compound & space group & system & method & remark & result \\
\hline
monoclinic InB$_{3}$NP$_{3}$ & Pm, No. 6 & - & SOGGA & doubtful & n at 589 nm 3.410; k at 589 nm 1.589 \\
monoclinic Mn$_{3}$WO$_{8}$ & P2, No. 3 & - & r2SCAN-L & not the ground state & magnetic moment 0.92 μB/atom \\
tetragonal TiCo$_{4}$Al$_{3}$ & I4/mmm, No. 139 & at 12 gigapascals & DFT (PBEsol) & - & density of states N(E) averaged over approximately E$_{F}$ ± 0.2 eV 0.722 states/eV per atom; DOS spin polarization near E$_{F}$ 16.85 %; maximum site-projected spin moment 0.114 Bohr magnetons \\
orthorhombic HMnOI & Pmc2$_{1}$, No. 26 & (010) biaxial strain, ε = -1% & DFT (PBEsol) & - & mean atomic volume 15.7 Å^3/atom \\